| Compound | Symmetry | observed | Theory | Lattice parameter a [Å] |
|---|---|---|---|---|
| PrRu4P12 | Im-3 | a = 8.049 Å (skutterudite) | revPBE | 8.134 |